DFT results

r2SCAN predicts that N on O's site in amorphous Ga-Zn oxide (Ga:Zn = 1:2) (at an O site originally bonded to Ga at 1.87 Å, Zn at 1.99 Å, Zn at 2.20 Å, Zn at 2.21 Å) (remark: a learned potential made the glass; not checked against measurements, and a related check on crystals missed; the RPA puts such levels lower in energy; one site in one model) has a charge-state transition level (+1/-1) under the CBM of 1.23 eV. HSE06//r2SCAN+rVV10 predicts that a MgO(100) slab with 2.8 HF per nm² adsorbed on its originally bare surface (1.41 nm² surface cell) (remark: a rebuilt layer, which a real surface needn't reach) has a vacuum potential energy step change from the unmodified surface, relative to the deep-slab potential of 0.69 eV. PBEsol predicts that Ga grain boundary diffusion along the Σ9 (221)[11̄0] symmetric tilt boundary in fcc Al (remark: the same calculation in r2SCAN missed its lab check) has an E(substitutional Ga) − E(most stable Ga state there) of 0.00 eV, a relative stability of the Ga_Al–V_Al pair (energy above the most stable Ga state there) of 0.54 eV and an interstitial or interstitialcy Ga defect energy, with the most stable Ga state there as zero of 0.44 eV. r2SCAN gives cleavage along a (111) plane doped with Mg at Cu sites in Cu (space group Fm3̄m) (magnesium sheet concentration 4.52/nm², equivalent to 1 in every 4 primitive planar cells, neutral supercell, split at an interlayer distance of 2.06 Å) an energy per unit area to pull the two half-crystals rigidly apart by 2.2 Å of 2.672 J m-2 and an ideal work of separation (rigid, fully separated) of 2.925 J m-2. B2GP-PLYP-D3(BJ)//ωB97X-D3(BJ) predicts that the removal of one fluorine atom from an isolated ReOF molecule to leave ReO (remark: not checked against measurements; a ground state's spin is unsure; lacks the spin-orbit correction) has a BDE(0 K) of 5.90 eV. LAK on r2SCAN geometries predicts that an O atom (bonded to 1 In, 2 Ga and 1 Zn; 3.68 Å from the defect) at interstitial H (charge +1; as a hydroxyl; nearest metals Ga at 2.3 Å, Zn at 2.7 Å, In at 2.7 Å, Ga at 2.9 Å and In at 2.9 Å) in a-InGaZnO (In:Ga:Zn = 1:3:2) (remark: such values missed their lab check; a learned potential made the glass) has a NQCC C_Q for ¹⁷O of -3.11 MHz. LAK on r2SCAN geometries gives a Zn atom (bonded to 4 O; 3.37 Å from the defect) at interstitial H (charge -1; as H on metal; nearest metals Ga at 1.6 Å, Zn at 2.1 Å, In at 3.1 Å, Zn at 3.2 Å and In at 3.3 Å) in amorphous In-Ga-Zn oxide (In:Ga:Zn = 3:1:2) (remark: such values missed their lab check; a learned potential made the glass; usually not the lowest form at this charge; includes a lasting rearrangement of the glass) a ⁶⁷Zn C_Q of 13.3 MHz. r2SCAN predicts that a Ga atom (bonded to 4 O; 3.51 Å from the defect) at an O vacancy (charge +2; the missing O was bonded to 1 In and 2 Ga; nearest metals In at 2.3 Å, Ga at 2.5 Å, Zn at 2.9 Å, Ga at 3.1 Å and Ga at 3.5 Å) in low-density amorphous InGaZnO₄ (5.53 g/cm³) (remark: not checked against measurements; a learned potential made the glass; without the cell's charged background, about 0.2 eV higher per unit of positive charge; with the core hole its sign may differ) has an initial-state ΔBE(Ga 1s) vs. the Ga mean in the defect-free film of -0.31 eV and a ΔEB(Ga 1s, initial state) with respect to the same site in the defect-free cell of -0.01 eV. PBEsol on HSE06 geometries predicts that Zn on Si's site next to interstitial O in diamond cubic Si (space group Fd-3m) (charge -1, spin 1/2, about Cs symmetry, nucleus: Si with 1 O at 1.63 Å, 2 Si at 2.32 Å and 1 Zn at 2.48 Å, with the most spin) has a N↑ − N↓ in the atom's Voronoi cell of 0.196 electrons. PBEsol on r2SCAN geometries gives vacancy-mediated Ta diffusion in titanium silicide (Ti₅Si₃) (space group P6₃/mcm) (Ti-site species + V_Ti pair, chemical-potential range cut off by elemental precipitation or spontaneous vacancies, stability against other compounds not imposed) (remark: the same calculation in r2SCAN missed its lab check; diffusion in real samples may be far faster) an activation energy for diffusion including vacancy formation in the titanium-rich limit of 6.08 eV and an activation energy for diffusion including vacancy formation in the silicon-rich limit of 4.74 eV. r2SCAN gives a Zn atom (bonded to 4 O; 2.62 Å from the defect) at an O vacancy (charge +2; the missing O was bonded to 1 Ga and 3 Zn; nearest metals Ga at 2.5 Å, Zn at 2.6 Å, Zn at 2.7 Å, Zn at 2.8 Å and Ga at 3.6 Å) in amorphous gallium zinc oxide with an atomic Ga:Zn ratio of 1:1 (remark: not checked against measurements; a learned potential made the glass; includes a lasting rearrangement of the glass; without the cell's charged background, about 0.2 eV higher per unit of positive charge; with the core hole its sign may differ) an initial-state ΔBE(Zn 1s) vs. the Zn mean in the defect-free film of 0.44 eV and a ΔEB(Zn 1s, initial state) with respect to the same site in the defect-free cell of 0.60 eV. r2SCAN+rVV10 gives the etch step (*Ge)2(*GeCl)GeCl → (*Ge)2GeCl2 + *Ge (Cl moving from its neighbour; once the site has reacted with 1 Cl2) on bare Ge(100), with buckled dimers (p(2×2)) (1.28 nm² cell) (remark: not checked against measurements; other bonds change too; the product isn't quite the equation's) a reaction energy of 0.28 eV. r2SCAN gives Ti on Mo's site in MoSi2 (space group I4/mmm) (rich limits set by the pure elements or spontaneous vacancies, ignoring other compounds) (remark: not checked against measurements; may not be converged with the cell's size) a Ti impurity formation energy in the Mo-rich limit, referenced to bulk Ti of 0.43 eV and a Ti impurity formation energy in the Si-rich limit, referenced to bulk Ti of -0.99 eV. ωB97M-V//ωB97X-D3(BJ) gives gas-phase silyl group transfer between SiH₃N(CH₃)₂ and SiH₄ producing CH₃N(CH₃)SiH₂SiH₃ and H₂ (remark: not checked against measurements) a singlet TS enthalpy relative to isolated reactants (T = 298 K) of 231.8 kJ mol⁻¹. r2SCAN+rVV10 predicts that the 180° domain wall on (10-10) in wurtzite BeO (the zigzag inversion boundary IDB*) (remark: not checked against measurements; small changes of the gap are unreliable) has a calculated energy band gap (of a single domain, on the supercell's k-mesh) of 8.5 eV, a calculated energy band gap (with the walls, on the supercell's k-mesh) of 8.4 eV, a VBM shift relative to a single domain of 0.07 eV and a conduction band edge relative to a single domain's of -0.03 eV. r2SCAN + Landauer transport predicts that the junction with 4 atomic layers of NaCl-type ZrN(001) sandwiched between bcc Mo(110) electrodes (bottom-to-top order, 6:4:6 commensurate interface supercell (surface cells per layer), max. strain 2%, layer-to-layer twist of close-packed rows 11°, then 11°) (remark: this method missed its lab check on sharp joins of pure metals; an idealized interface) has a RA product of 2.26 fΩ m², a mean reflection coefficient for electrons of 72.6 % and an area-normalised Landauer conductance, G/A of 0.3206 ×10¹⁵ S/m². transition-state theory on rev-vdW-DF2//r2SCAN+rVV10 (no better than guessing on published processes) predicts that the initial uptake of (2,4-dimethylpentadienyl)(ethylcyclopentadienyl)ruthenium after the inhibitor 3-hexyne (100 Pa; a full layer wherever it stays) on bare Ru(0001) versus amorphous SiO2 with 4.1 OH per nm² (precursor at 10 Pa) (remark: this method missed its lab check on sticking probabilities; first steps on ideal surfaces, not a film's selectivity; one patch of a glass that a learned potential made; the limits are for a further step that takes 1 s or no time; the slab has a lower form; this approach missed its lab check on selectivity; uptake on Ru(0001) is rough; uptake on SiO2 is rough) has a lower bound on the base-10 logarithm of the uptake rate on Ru(0001) relative to SiO₂ at 150 °C of -24.6 and an orders of magnitude by which uptake on Ru(0001) is faster than on SiO₂ at 150 °C, upper limit of -15.2. PBEsol on HSE06 geometries predicts that the model's 4 O atoms bonded to one Al, one Ga and one Zn in the amorphous InGa3Zn2O8 in a stack of non-crystalline Al₂O₃ layer over a non-crystalline InGa₃Zn₂O₈ underlayer (remark: atoms' shifts narrowly missed their lab check; one small model of the interface) has an average O 1s binding-energy shift in the initial-state approximation, referenced to the mean of the oxygen atoms inside the amorphous InGa₃Zn₂O₈ of -0.45 eV, a lowest initial-state shift ΔEB of the O 1s level relative to its mean in the interior of the amorphous InGa₃Zn₂O₈ of -0.71 eV and a maximum initial-state O 1s binding energy minus the corresponding average inside the amorphous InGa₃Zn₂O₈ of -0.19 eV. RPBE//rev-vdW-DF2 gives the reaction MoOCl3(g) + NH3(g) → Mo(s) + 1/2 N2(g) + 1/2 O2(g) + 3 HCl(g) (remark: this method missed its lab check, putting depositions too far uphill) a reaction energy from total electronic energies of 3.81 eV, a free energy of reaction, ΔGr, at 200 °C and a partial pressure of 1 bar for each gas of 2.45 eV, a free energy of reaction, ΔGr, at 300 °C and a partial pressure of 1 bar for each gas of 2.23 eV and a free energy of reaction, ΔGr, at 400 °C and a partial pressure of 1 bar for each gas of 2.01 eV. rev-vdW-DF2 gives SiH₂N(CH₃)₂_ads → SiHN(CH₃)₂_ads + H_ads on silicon-terminated NbSi₂(101̄2) a Si-H bond length in the transition state (breaking bond) of 2.19 Å, an imaginary frequency of the transition state (magnitude, rigid slab) of 706 cm-1, a transition-state net Bader charge of the adsorbate of -0.75 e and a change in forward activation energy on including zero-point energy of -0.10 eV. rev-vdW-DF2 gives AlMe2Cl on clean Ta(110) (coverage 0.81 per nm², reacted: split into AlC2H5 (on Ta), H (on Ta) and Cl (on Ta), 1 Al-Cl and 1 C-H bonds opened) (remark: the same calculation in r2SCAN+rVV10 missed its lab check; counts from the monomer, though the vapour can be largely dimers; other products may be lower) an energy of reactive adsorption from the gas phase, negative for exothermic adsorption of -3.50 eV. ωB97M-V//ωB97X-D3(BJ) gives the gas-phase oxidative addition Ir(C2H4)(acac) + H2O → IrH(C2H4)(acac)(OH) (acac: acetylacetonate) (remark: this method missed its lab check on transition metals' reaction enthalpies) a reaction enthalpy ΔHr (298 K) of -112.5 kJ mol⁻¹, a reaction Gibbs free energy (T = 100 °C, p = 1 bar) of -54.5 kJ mol⁻¹, a reaction Gibbs free energy (T = 200 °C, p = 1 bar) of -38.9 kJ mol⁻¹, a reaction Gibbs free energy (T = 300 °C, p = 1 bar) of -23.4 kJ mol⁻¹ and a reaction Gibbs free energy (T = 400 °C, p = 1 bar) of -8.1 kJ mol⁻¹. DD-PBE0 on r2SCAN geometries gives an extra Ga atom in PSG with P:Si = 1:8 (EF at midgap) (remark: not checked against measurements; the glass is a bond-switching model) a lowest-energy charge state of 1 e. transition-state theory with Eckart tunneling on PW6B95-D3(BJ)//ωB97X-D3(BJ) gives gas-phase abstraction from TaF₅ by atomic hydrogen to form TaF₄ and HF (remark: not checked against measurements; strong spin-orbit coupling is left out) a log10 rate constant (cm3 molecule-1 s-1, 100 °C, high-P limit) of -20.0, a log10 rate constant (cm3 molecule-1 s-1, 200 °C, high-P limit) of -18.0, a log10 rate constant (cm3 molecule-1 s-1, 300 °C, high-P limit) of -16.7 and a log10 rate constant (cm3 molecule-1 s-1, 400 °C, high-P limit) of -15.7.